3R-CuAlO₂, +1.5% biaxial (101̄0) strain at constant perpendicular cell length
functional: PET-OMat-S (machine-learned potential)
strain-induced change in total energy: 6.671 meV/atom
mean in-plane stress σ∥ (positive = tensile): 6.697 GPa

cubic SnTe, +2% equibiaxial strain in (111)
functional: N12
strain-induced change in total energy: 4.713 meV/atom
mean in-plane stress σ∥ (positive = tensile): 1.237 GPa

AlSiCN in No. 156, +1.5% equibiaxial strain in (112̄0)
functional: PBEsol
strain-induced change in total energy: 6.717 meV/atom
mean in-plane stress σ∥ (positive = tensile): 6.888 GPa

BaHfV₂O₈ in No. 164, +2% biaxial (101̄0) strain at constant perpendicular cell length
functional: LDA
strain-induced change in total energy: 6.485 meV/atom
mean in-plane stress σ∥ (positive = tensile): 3.089 GPa

CdZn₂S₃ in No. 119, +1.5% equibiaxial strain in (001)
functional: vdW-DF-cx
strain-induced change in total energy: 1.843 meV/atom
mean in-plane stress σ∥ (positive = tensile): 0.998 GPa

Au3Ag2In in P-6m2, +0.75% shear strain between [11-20] and [0001]
functional: PET-OMAD-S (machine-learned potential)
strain-induced change in total energy: 0.056 meV/atom
shear stress component: 0.175 GPa

LaBrClI in No. 6, +1.12% [100]/[010] shear strain
functional: r2SCAN+SOC
strain-induced change in total energy: 0.267 meV/atom
shear stress component: 0.236 GPa

tetragonal Cu₂CdGeSe₄, +1.6% [100] uniaxial strain
functional: r2SCAN+D3(BJ)-ATM
strain-induced change in total energy: 0.791 meV/atom
uniaxial stress (tension positive): 0.705 GPa